Computed values

Within r2SCAN, trigonal Co9 Ti1 V2 [P-3m1, no. 164] is found to have a volume per atom of 11.1 Å^3/atom.
trigonal Cu1 Mg1 Mn1 Pt1 Se4 [P-3m1, no. 164] was studied in r2SCAN+rVV10, where its volume per atom equals 19.4 Å^3/atom.